With r2SCAN + SOC, we obtain for Cs4La3BiS8 (R-3m) a valence-band spin-splitting energy of 0.00 meV, a valence-band spin-splitting strength αv of 0.00 eV Å, a SOC-induced conduction-band spin splitting of 0.00 meV and a coefficient α of the linear-in-k spin splitting in the conduction band of 0.00 eV Å. Calculations on sodium orthostannate (Na4SnO4) (Cmcm, no. 63) with r2SCAN + SOC yield a valence-band spin-splitting energy of 0.00 meV, a valence-band spin-splitting strength αv of 0.00 eV Å, a SOC-induced conduction-band spin splitting of 0.00 meV and a coefficient α of the linear-in-k spin splitting in the conduction band of 0.00 eV Å. Calculations on CdZnO2 (Cm, no. 8) with r2SCAN + SOC yield a valence-band spin-splitting energy of 5 meV, a valence-band spin-splitting strength αv of 0.07 eV Å and a SOC-induced conduction-band spin splitting of 0.00 meV. Calculations on B4PoO8 (C2/c) with r2SCAN + SOC yield a valence-band spin-splitting energy of 0.00 meV, a valence-band spin-splitting strength αv of 0.00 eV Å, a SOC-induced conduction-band spin splitting of 0.00 meV and a coefficient α of the linear-in-k spin splitting in the conduction band of 0.00 eV Å. With r2SCAN + SOC, we obtain for NaReF8 (P4/nmm) a valence-band spin-splitting energy of 0.00 meV, a valence-band spin-splitting strength αv of 0.00 eV Å, a SOC-induced conduction-band spin splitting of 0.00 meV and a coefficient α of the linear-in-k spin splitting in the conduction band of 0.00 eV Å. With r2SCAN + SOC, we obtain for C6H8Cl2N4 (C2/c) a valence-band spin-splitting energy of 0.00 meV, a valence-band spin-splitting strength αv of 0.00 eV Å, a SOC-induced conduction-band spin splitting of 0.00 meV and a coefficient α of the linear-in-k spin splitting in the conduction band of 0.00 eV Å. Calculations on Cs2SrP2O6 (R-3m, no. 166) with r2SCAN + SOC yield a valence-band spin-splitting energy of 0.00 meV, a valence-band spin-splitting strength αv of 0.00 eV Å, a SOC-induced conduction-band spin splitting of 0.00 meV and a coefficient α of the linear-in-k spin splitting in the conduction band of 0.00 eV Å. With r2SCAN + SOC, we obtain for Rb2TeO4 (C2/m) a valence-band spin-splitting energy of 0.00 meV, a valence-band spin-splitting strength αv of 0.00 eV Å, a SOC-induced conduction-band spin splitting of 0.00 meV and a coefficient α of the linear-in-k spin splitting in the conduction band of 0.00 eV Å.